| formula | symmetry | method | remark | formation energy [eV/atom] |
|---|---|---|---|---|
| K₂Li₂HfTe₄ | C2/m | PET-OMAD-S+D3(BJ) (machine-learned potential) | - | -1.01 |
| Ti₃Co₂PdSi₃ | Cm | GAM | doubtful: it includes the strain energy of another functional's geometry | -0.16 |
| ZnAlGaSe₂Te₂ | C2 | HSE06 hybrid DFT | doubtful: it includes the strain energy of another functional's geometry | -0.69 |
| CrFe₂ZnN | P4/mmm | SevenNet-0 (machine-learned potential) | - | -0.23 |
| WPd2Se6 | C2/m | rev-vdW-DF2 | doubtful: it includes the strain energy of another functional's geometry | -0.21 |
| AgNi₆Au | P4/mmm | DFT-LDA | doubtful: it includes the strain energy of another functional's geometry | 0.18 |
| Zn₃In₃Si₂TaO₁₄ | P321 | r2SCAN meta-GGA | - | -2.19 |
| CsRbLi₂SiO₄ | P-1 | DFT (PBEsol) | - | -2.28 |
| Ba₄Sr₆PdRh | Pmmm | DFT (PBEsol) | - | -0.14 |
| Zr₄ZnC₂Bi | P-6m2 | DFT (PBEsol) | - | -0.65 |
| La2Cu2AlGa5 | Amm2 | r2SCAN meta-GGA | - | -0.58 |
| La5TlSe4 | I4/m | vdW-DF-C09 | doubtful: it includes the strain energy of another functional's geometry | -1.71 |
| HfV₂N₂ | Immm | PET-OMAD-S (machine-learned potential) | - | -1.33 |
| Fr₈Pd₄Bi₃Sb | Imm2 | r2SCAN meta-GGA | - | -0.33 |
| HgCu₅ | P4/mmm | PBEsol+D3(BJ) | doubtful: it includes the strain energy of another functional's geometry | 0.08 |
| NbPt₂ | Fd-3m | DFT (PBEsol) | - | -0.31 |
| U₂Pd₂Sn | P4/mbm | r2SCAN meta-GGA | doubtful: it includes the strain energy of another functional's geometry | -0.45 |
| CdHgZn₄Te₆ | P3m1 | MACE-MPA-0+D3(BJ) (machine-learned potential) | - | -0.31 |
| AgGa | Pm-3m | PET-OMat-S (machine-learned potential) | - | 0.07 |
| PtIn₇ | Fm-3m | vdW-DF-cx | doubtful: it includes the strain energy of another functional's geometry | 0.06 |
| Au₂Ag₂In | C2/c | HSE06 hybrid DFT | - | -0.14 |
| ReV₂S₂Se₄ | P3m1 | rev-vdW-DF2 | - | -0.60 |
| Fe5NiSi2 | P-4m2 | AM05 | - | -0.40 |
| HfSn2 | Cmcm | DFT (PBEsol) | - | -0.31 |